Calculated properties

Compound  Space group  System  Functional  Remark  Nearest-neighbour Sc–O distance, charge state 0 [angstrom]  Δr(Sc) from the lattice site, q = 0 [angstrom]
ordered PbZr₀.₅Ti₀.₅O₃  #160  scandium at the lead position, Wyckoff 3a site, 9-fold coordinated by O, mean neighbour distance 2.77 Å  r²SCAN  this charge state isn't settled  2.02  0.87